Simulation summary

Mo on Si's site in amorphous HfSiO4 (mean over sites) was studied in HSE06 (remark: this method missed its lab check; a learned potential made the glass), where its Et − EV, vertical transition +2 → +1 equals 3.45 eV, its vertical charge transition level below the CBM, charge +2 to +1 equals 2.49 eV, its Et − EV, vertical transition +1 → +2 equals 0.80 eV, its vertical charge transition level below the CBM, charge +1 to +2 equals 5.14 eV, its Et − EV, vertical transition +1 → 0 equals 4.55 eV and its vertical charge transition level below the CBM, charge +1 to 0 equals 1.39 eV.
amorphous titanium yttrium zirconium oxide (Y/(Ti+Y+Zr) = 0.35, Zr/(Ti+Y+Zr) = 0.26) was studied in r2SCAN+rVV10 (remark: a learned potential made the glass), where its k_min(300 K) in the Cahill-Pohl model equals 1.1 W m-1 K-1, its κ_min (Cahill-Pohl, high-T limit) equals 1.3 W m-1 K-1, its longitudinal sound speed cL equals 6.08 km s⁻¹ and its transverse acoustic velocity equals 3.11 km s⁻¹.
amorphous Ni-La-P (25 at.% La and 6 at.% P, balance Ni) was studied in r²SCAN (remark: a learned potential made the glass; this method failed its lab check), where its κe + κL at 100 K equals 1.41 W m-1 K-1, its κe + κL at 150 K equals 1.97 W m-1 K-1, its κe + κL at 200 K equals 2.52 W m-1 K-1, its κe + κL at 250 K equals 3.06 W m-1 K-1, its κe + κL at 400 K equals 4.71 W m-1 K-1 and its κe + κL at 500 K equals 5.85 W m-1 K-1.
Within r2SCAN+rVV10, amorphous IGTO (Sn:In:Ga = 72:23:5) (remark: a learned potential made the glass; this method failed its lab check; its conductivities tend to be low) is found to have a κAF at room temperature of 0.786 W m-1 K-1 and a thermal diffusivity α at room temperature of 0.321 mm²/s.